Formula	Symmetry	Theory	Remark	Relative energy E_rel (reference: Pca21 structure) [meV per atom]
hafnium oxide (HfO₂)	P4₂/nmc, no. 137	r²SCAN	doubtful: it includes the strain energy of another functional's geometry	27.17